First-principles data

| compound | symmetry | method | remark | mixing energy relative to LaZnSi and LaZnGe in the P63/mmc structure [meV atom⁻¹] |
|---|---|---|---|---|
| La₂Zn₂SiGe | C2/m, #12 | rev-vdW-DF2 | doubtful: it includes the strain energy of another functional's geometry | -0.556 |